Calculated properties

1. MgIn2Te2Se2 (C2): Meep, on r2SCAN+rVV10 with the gap of HSE06 wire-grid polarizer extinction ratio at 248 nm 48.2 dB, transmittance of the wire-grid polariser at a wavelength of 248 nm 39 %
2. CsRbCd2MnTe4 (Ima2): Meep, on r2SCAN+rVV10 with the gap of HSE06 wire-grid polarizer extinction ratio at 248 nm 36.8 dB, transmittance of the wire-grid polariser at a wavelength of 248 nm 44 %
3. Pt2S3 (R-3m): Meep, on r2SCAN+rVV10 wire-grid polarizer extinction ratio at 248 nm 17.8 dB, transmittance of the wire-grid polariser at a wavelength of 248 nm 42 %
4. Li2InGaTe4 (I-4): Meep, on r2SCAN+rVV10 with the gap of HSE06 wire-grid polarizer extinction ratio at 248 nm 51.4 dB, transmittance of the wire-grid polariser at a wavelength of 248 nm 42 %
5. Bi2Ru2O7 pyrochlore, gap: HSE06, wavelength: 248, period: 100, width: 30, height: 150: Meep, on r2SCAN wire-grid polarizer extinction ratio at 248 nm 40.1 dB, transmittance of the wire-grid polariser at a wavelength of 248 nm 42 %
6. Al3Te5 (P21), gap: HSE06, wavelength: 248, period: 100, width: 30, height: 150: Meep, on r2SCAN with the gap of HSE06 wire-grid polarizer extinction ratio at 248 nm 42.0 dB, transmittance of the wire-grid polariser at a wavelength of 248 nm 40 %
7. Sr5La19Bi3S29 (P1): Meep, on r2SCAN with the gap of HSE06 wire-grid polarizer extinction ratio at 248 nm 48.1 dB
8. ScHfIrPtSb2 (P3m1): Meep, on r2SCAN+rVV10 with the gap of HSE06 wire-grid polarizer extinction ratio at 248 nm 41.9 dB, transmittance of the wire-grid polariser at a wavelength of 248 nm 40 %